Simulation summary

Electrons in InV3O9 (C2/c) was studied in r2SCAN + SOC, where its Seebeck coefficient at 300 K (doping 1e+18 per cm³) equals -675 μV/K, its Seebeck coefficient at 300 K (doping 1e+19 per cm³) equals -477 μV/K, its Seebeck coefficient at 300 K (doping 1e+20 per cm³) equals -280 μV/K and its Seebeck coefficient at 300 K (doping 1e+21 per cm³) equals -92 μV/K.
Within r2SCAN + SOC, holes in GaAlSb2 (I-42d) (remark: The undoped crystal's own electrons and holes change the coefficient by 10 μV/K or more up to 10¹⁸ per cm³ at 900 K, and the second set's often at heavier doping and lower temperature too. Those values hang on the gap, and on giving electrons and holes the same relaxation time. r2SCAN usually makes a gap too narrow. HSE06 gives these bands a gap of 1.23 eV) is found to have a Seebeck coefficient at 300 K (doping 1e+18 per cm³) of 406 μV/K, a Seebeck coefficient at 300 K (doping 1e+19 per cm³) of 217 μV/K, a Seebeck coefficient at 300 K (doping 1e+20 per cm³) of 76 μV/K and a Seebeck coefficient at 300 K (doping 1e+21 per cm³) of 27 μV/K.